## Cs1 O8 S2 V1 (P-3), calculated at 300 K
r2SCAN+U results
isotopically pure lattice thermal conductivity: 2.2 W/(m K)
lattice thermal conductivity in 100 nm grains: 1.8 W/(m K)
lattice thermal diffusivity: 1.2 mm²/s
heat capacity weighted anharmonic linewidth percent of frequency: 2.4

## B1 Cu1 Se2 (C2/m), calculated at 600 K
r2SCAN meta-GGA results
remark: metallic, and in good metals electrons carry most of the heat; the lattice part leaves out scattering by electrons, so may be too high
isotopically pure lattice thermal conductivity: 0.97 W/(m K)

## KCdZn2(BO3)2F (P-31c), at 300 K
r2SCAN meta-GGA results
isotopically pure lattice thermal conductivity: 1.9 W/(m K)
heat capacity weighted anharmonic linewidth percent of frequency: 4.8